DFT results

- cubic Cu3PSe4 [P-43m]: TM density of states N(E) averaged over approximately EF ± 0.2 eV 0.309 states/eV per atom
- trigonal Cd2OTe [P3m1], 1 GPa: BLYP density of states N(E) averaged over approximately EF ± 0.2 eV 0.264 states/eV per atom, mean Fermi velocity ⟨vF⟩ 3.479 10⁵ m/s
- orthorhombic CaLuGaSi [Amm2], lattice fixed to that of CaLaGaSi: PBEsol density of states N(E) averaged over approximately EF ± 0.2 eV 0.697 states/eV per atom, ħω_p (directional average) 3.162 eV, orientation-averaged ρλ product 17.92 10⁻¹⁶ Ω m²
- γ-TiAl [P4/mmm], -3% strain along [001], no Poisson relaxation: PBEsol density of states N(E) averaged over approximately EF ± 0.2 eV 0.881 states/eV per atom, mean Fermi velocity ⟨vF⟩ 3.739 10⁵ m/s, energy difference ΔE with respect to the unstrained lattice 7.655 meV/atom, longitudinal stress in uniaxial tension (+) or compression (−) -5.221 GPa
- orthorhombic CdPt2In [Pmm2]: HSE06 density of states N(E) averaged over approximately EF ± 0.2 eV 0.243 states/eV per atom, mean Fermi velocity ⟨vF⟩ 12.49 10⁵ m/s
- HfGe2 [Cmcm]: HSE03+SOC density of states N(E) averaged over approximately EF ± 0.2 eV 0.267 states/eV per atom
- cubic Sc6In2O [Fm-3m]: r2SCAN density of states N(E) averaged over approximately EF ± 0.2 eV 1.115 states/eV per atom, Voigt–Reuss–Hill shear modulus 42.83 GPa, Young's modulus (Voigt–Reuss–Hill average) 109.3 GPa, elastic stiffness constant C11 118.0 GPa, elastic stiffness constant C12 62.86 GPa, elastic stiffness constant C44 57.55 GPa
- LiBaAgVSe4 [I-4]: vdW-DF-cx density of states N(E) averaged over approximately EF ± 0.2 eV 0.452 states/eV per atom, spin polarisation near the Fermi level 99.98 %, maximum local spin moment 1.070 μ_B